DFT results

NaAgIn2Se3Te (P1)
functional: SevenNet-l3i5 (machine-learned potential)
bulk modulus: 27 GPa

Rb2MnI4 (I4/mmm)
functional: MACE-MPA-0 (machine-learned potential)
bulk modulus: 15 GPa

SrAgSi3 (I4mm)
functional: HSE06
bulk modulus: 76 GPa

BaZnSn (C2/m)
functional: PET-OMat-S (machine-learned potential)
bulk modulus: 29 GPa

BAl4PSb4 (R3m)
functional: MACE-MPA-0 (machine-learned potential)
bulk modulus: 63 GPa

CsRbTl2Hg2S4 (P2)
functional: PET-OMAD-S (machine-learned potential)
bulk modulus: 11 GPa

TiIrRuGe (I-4m2)
functional: PET-OMat-S (machine-learned potential)
bulk modulus: 221 GPa

ZrTiAgIn (P4mm)
functional: MACE-MPA-0 (machine-learned potential)
bulk modulus: 92 GPa

LaIrGe2Sn (I4mm)
functional: HSE06
bulk modulus: 108 GPa

RbK2LaBr6 (R3)
functional: MACE-MPA-0+D3(BJ) (machine-learned potential)
bulk modulus: 12 GPa

Li2AgPSeS3 (Cm)
functional: SevenNet-0 (machine-learned potential)
bulk modulus: 29 GPa

Al2GeO5 (Cmcm)
functional: PET-MAD-S 1.6+D3(BJ) (machine-learned potential)
bulk modulus: 212 GPa

Al3Zn2Sn (P4/mmm)
functional: PET-MAD-S 1.6 (machine-learned potential)
bulk modulus: 68 GPa

Hg6S5Se (P3m1)
functional: PET-MAD-S 1.6 (machine-learned potential)
bulk modulus: 52 GPa

Ti4AsSbBi2 (P2/m)
functional: PET-MAD-S 1.6 (machine-learned potential)
bulk modulus: 86 GPa

Cd6S2Se3Te (P3m1)
functional: PBEsol
bulk modulus: 52 GPa

Ni6GeSi2 (P-6)
functional: SevenNet-l3i5 (machine-learned potential)
remark: doubtful: it relaxed to a cell whose proportions differ from the given one's by over 8%
bulk modulus: 168 GPa

Cd6S4TeSe (Cm)
functional: Stillinger-Weber (force field)
bulk modulus: 56 GPa

HfTaNbC3 (P3m1)
functional: PBEsol
bulk modulus: 303 GPa

Cd2PbS2Te (Imm2)
functional: HISS
bulk modulus: 34 GPa

Sr2NiCu (R3m)
functional: MACE-MPA-0 (machine-learned potential)
bulk modulus: 26 GPa

B5As2P3 (R3m)
functional: PBEsol
bulk modulus: 157 GPa

Hf3Zr (P-6m2)
functional: PBEsol
bulk modulus: 110 GPa

Cd4BeTe5 (R3m)
functional: MACE-MPA-0+D3(BJ) (machine-learned potential)
bulk modulus: 44 GPa

Y2CuGe (Amm2)
functional: HSE06
bulk modulus: 75 GPa

MgCd2Zn3S6 (Cm)
functional: PBEsol
bulk modulus: 67 GPa

GaAlSe3 (Cc)
functional: PBEsol
bulk modulus: 32 GPa

CdHgZnTe3 (Imm2)
functional: PBEsol
bulk modulus: 44 GPa

WNb2Rh3 (P4/mmm)
functional: PBEsol
bulk modulus: 266 GPa

InGa2AlSb4 (Amm2)
functional: PBEsol
bulk modulus: 49 GPa

antiperovskite Sc3SnC
functional: PET-OMAD-S (machine-learned potential)
bulk modulus: 103 GPa

PbSe (lead selenide) (P63/mmc)
functional: PET-OMAD-S (machine-learned potential)
bulk modulus: 46 GPa
expt.: PbSe (Fm-3m): bulk modulus 48.5 GPa